crystal & symmetry & method & remark & bulk modulus divided by modulus of rigidity & longitudinal speed of sound [km/s] & speed of sound (transverse waves) [km/s] & average sound velocity [km/s] & TD [K] & glass limit of κ_lat [W/m·K] \\
\hline
YAu8Al4 & I4/mmm, #139 & r2SCAN meta-GGA & metallic, and in good metals electrons carry most of the heat & 3.62 & 3.52 & 1.58 & 1.78 & 204 & 0.55 \\